substitutional Zr on the W site with an adjacent H adatom in freestanding single-layer 2H-WS₂ by rev-vdW-DF2 (remark: the same atoms are lower as another defect; such values missed their lab check) -> E(0/-) - E_VBM 0.61 eV, E_CBM - E(0/-) 1.25 eV, (0/-1) charge transition level relative to the vacuum level -5.32 eV
Se on Pt's site in free-standing monolayer 1T-PtSe2 by r2SCAN+rVV10 (remark: such values missed their lab check) -> E(+/0) - E_VBM 0.05 eV, E_CBM - E(+/0) 1.53 eV, (+1/0) charge transition level relative to the vacuum level -5.90 eV
beta-N₄Si₃, point defect Siᵢ, net spin 0 μB at charge 0 and 1 μB at charge -1 by DD-r2SCAN (remark: the spin is unsure) -> E(0/-) - E_VBM 4.58 eV, E_CBM - E(0/-) 2.37 eV
bixbyite In₂O₃ (Ia3̄, cubic), Ti(In)-Oᵢ associate, in its lowest form at each charge by DD-r2SCAN (remark: not checked against measurements) -> E(+/-) - E_VBM 2.62 eV, shift per unit pressure of the (+1/-1) defect level measured from the valence band edge, ET − EV 11 meV/GPa, pressure coefficient of EC − ε(+1/-1) 25 meV/GPa
substitutional N on the O site in amorphous In-Ga-O (In:Ga = 2:1), at an O site originally bonded to In at 2.14 Å, In at 2.16 Å, In at 2.20 Å, In at 2.38 Å by r²SCAN (remark: a learned potential made the glass; not checked against measurements, and a related check on crystals missed; one site in one model) -> E(+/-) - E_VBM 0.93 eV
4H-CSi, point defect Ta(Si), on the 2a site with 4 C neighbours at a mean 1.88 Å by HSE06 (remark: spin-orbit coupling matters here, and is left out; less sure for a partly filled d or f shell; a lower state may be missing; the host's gap may be too narrow) -> E(+/0) - E_VBM 2.51 eV, E_CBM - E(+/0) 0.63 eV
wurtzite GaN, point defect Li(Ga), net spin 2 μB at charge 0 and 1 μB at charge -1 by DD-r2SCAN -> E(0/-) - E_VBM 0.88 eV, E_CBM - E(0/-) 2.81 eV [experimental value: GaN (P63mc): defect level above the valence band 0.75 eV (for Li, acceptor, approximate, from broad PL band assuming conduction band to acceptor recombination, photoluminescence); GaN (wurtzite, P63mc): defect level above the valence band 0.75 eV (for Li, acceptor, Ga site)]
ordered Hf₀.₅Zr₀.₅O₂ (Pc, monoclinic), point defect Pt(Hf), an ordered alloy, in its lowest form at each charge by r²SCAN (remark: not checked against measurements) -> E(0/-) - E_VBM 2.15 eV, shift per unit pressure of the (0/-1) defect level measured from the valence band edge, ET − EV -1 meV/GPa, pressure coefficient of EC − ε(0/-1) 14 meV/GPa